| Formula | Space group | Case | Functional | Formation energy [eV per atom] |
|---|---|---|---|---|
| K2Ca6Si4O15 | P2/c, no. 13 | - | r2SCAN meta-GGA | -3.16 |
| AuScO2 | P6_3/mmc, no. 194 | - | r2SCAN+rVV10 | -2.46 |
| ErTi2Fe9 | R-3m | - | r2SCAN meta-GGA | -0.13 |
| Sc4Ge3 | I-43d, no. 220 | - | r2SCAN meta-GGA | -0.93 |
| ZrGa2Al2C4 | P-3m1, no. 164 | no spin | r2SCAN meta-GGA | -0.12 |
| CuGePS | Pmn2_1, no. 31 | - | r2SCAN meta-GGA | -0.28 |
| YHfN2 | R-3m, no. 166 | - | r2SCAN+rVV10 | -2.08 |
| Hf2ZrN4 | Cmcm, no. 63 | - | HSE06 hybrid DFT | -1.71 |
| Fe47NiGe16 | I4/mmm, no. 139 | - | r2SCAN meta-GGA | -0.07 |
| CaGdMg2 | P4/mmm, no. 123 | - | r2SCAN+rVV10 | -0.08 |
| Hf6ON2 | P-31m, no. 162 | - | r2SCAN+rVV10 | -1.57 |
| KCrO2 | P63/mmc | - | r2SCAN+rVV10 | -2.21 |
| Li3DyPd8Sn4 | P4/mmm, no. 123 | - | r2SCAN meta-GGA | -0.69 |
| Tl2CdGeS4 | I-42m, no. 121 | - | r2SCAN+rVV10 | -0.57 |
| Co4In13 | C2/m | - | r2SCAN meta-GGA | 0.10 |
| In24As7PO56 | C2 | - | r2SCAN meta-GGA | -1.71 |